Sb substituting for Bi in Zr2BiAs (space group P63/mmc) (1 in 8) was studied in EV93, where its D(E) averaged from about 0.4 eV below to about 0.4 eV above E$_{F}$ equals 0.348 states/eV per atom.
Within DFT (r2SCAN), a neutral Zr-on-Ti antisite defect ($\mathrm{Zr_{Ti}}$) (site 1 of 2) in triclinic zirconium titanium nitride (Zr$_{4}$Ti$_{3}$N$_{7}$) (space group #2) (periodic cell with 28 atoms) is found to have a D(E) averaged from about 0.4 eV below to about 0.4 eV above E$_{F}$ of 0.367 states/eV per atom.
orthorhombic intermetallic Nb$_{3}$VAu$_{2}$ (space group #38) was studied in TPSS, where its D(E) averaged from about 0.4 eV below to about 0.4 eV above E$_{F}$ equals 0.744 states/eV per atom.
The neutral Y vacancy ($\mathrm{V_{Y}}$) (5-fold site) in rhombohedral Y$_{8}$GeSe$_{3}$S$_{3}$ (space group #166) (periodic cell with 30 atoms) was studied in DFT (r2SCAN), where its D(E) averaged from about 0.4 eV below to about 0.4 eV above E$_{F}$ equals 0.393 states/eV per atom.
monoclinic Fe$_{2}$Rh$_{2}$Ca$_{2}$AsP$_{3}$ (space group #5) was studied in DFT (PBEsol), where its D(E) averaged from about 0.4 eV below to about 0.4 eV above E$_{F}$ equals 0.569 states/eV per atom and its E$_{mix}$ (ref. CaRhFeP$_{2}$ and CaRhFeAs$_{2}$, both I$\bar{4}$m2) equals 4.037 meV/atom.
Sn substituting for Zn in Mg3Y3AgCuZn (space group P3) (1 in 6) was studied in DFT (PBEsol), where its D(E) averaged from about 0.4 eV below to about 0.4 eV above E$_{F}$ equals 0.816 states/eV per atom.
Neutral interstitial N ($\mathrm{N_{i}}$) in monoclinic zirconium titanium nitride (ZrTiN) (space group #12) (periodic cell with 36 atoms) was studied in vdW-DF3-opt2, where its D(E) averaged from about 0.4 eV below to about 0.4 eV above E$_{F}$ equals 0.648 states/eV per atom.
Within r²SCAN+rVV10, tetragonal intermetallic FeCo$_{2}$Pt$_{5}$Ni$_{2}$ (space group #123) is found to have a D(E) averaged from about 0.4 eV below to about 0.4 eV above E$_{F}$ of 0.869 states/eV per atom, a degree of spin polarisation around E$_{F}$ of -60.38 % and a largest atomic spin magnetic moment of 3.267 μB.
Within DFT (r2SCAN), monoclinic lanthanum iron germanide (LaFeGe$_{2}$) (space group #11) is found to have a D(E) averaged from about 0.4 eV below to about 0.4 eV above E$_{F}$ of 0.543 states/eV per atom.
Within DFT (r2SCAN), ScAg3Zn8 (space group P3m1) is found to have a D(E) averaged from about 0.4 eV below to about 0.4 eV above E$_{F}$ of 0.336 states/eV per atom.
Ti substituting for Nb in NbRh2Pt (space group P4/mmm) (1 in 8) was studied in hybrid DFT (HSE06), where its D(E) averaged from about 0.4 eV below to about 0.4 eV above E$_{F}$ equals 0.459 states/eV per atom.
Within DFT (PBEsol), Cu substituting for Co in Ta4RhCo (space group P4/mcc) (1 in 4) is found to have a D(E) averaged from about 0.4 eV below to about 0.4 eV above E$_{F}$ of 0.852 states/eV per atom.
trigonal tantalum niobium nitride (Ta$_{7}$NbN$_{4}$) (space group #156) was studied in DFT-LDA, where its D(E) averaged from about 0.4 eV below to about 0.4 eV above E$_{F}$ equals 0.420 states/eV per atom.
Within BEEF-vdW, 1T-HfTe2 (space group P-3m1) (remark: doubtful) is found to have a D(E) averaged from about 0.4 eV below to about 0.4 eV above E$_{F}$ of 0.239 states/eV per atom.
Within DFT (PBEsol), a neutral Cr-on-As antisite defect ($\mathrm{Cr_{As}}$) in tetragonal barium chromium nickel arsenide (BaCrNiAs$_{2}$) (space group #119) (periodic cell with 25 atoms) (remark: doubtful) is found to have a D(E) averaged from about 0.4 eV below to about 0.4 eV above E$_{F}$ of 0.616 states/eV per atom, a degree of spin polarisation around E$_{F}$ of 17.95 %, a total spin magnetic moment of the cell of 6.071 μB and a largest atomic spin magnetic moment of 2.366 μB.
Zr4V4RuNi3 (space group Amm2) was studied in HISS, where its D(E) averaged from about 0.4 eV below to about 0.4 eV above E$_{F}$ equals 0.731 states/eV per atom.